Calculated properties

Calculations on the initial uptake of bis(cyclopentadienyl)nickel with no inhibitor on H-terminated Si(100)-(2×1) (one H per dimer atom) vs. a-SiO<sub>2</sub> (4.1 OH/nm²) (precursor gas at 10 Pa) with transition-state theory on optB88-vdW//r2SCAN+rVV10 (no better than guessing on published processes) (remark: r2SCAN+rVV10 missed its lab check on sticking probabilities; first steps on ideal surfaces, not a film's selectivity; one patch of a glass that a learned potential made; the slab has a lower form; this approach missed its lab check on selectivity) yield a log10 of the uptake rate on H-terminated Si over that on SiO2 (150 °C) of -2.8, a log10 of the uptake rate on H-terminated Si over that on SiO2 (250 °C) of -2.5 and a log10 of the uptake rate on H-terminated Si over that on SiO2 (350 °C) of -2.2.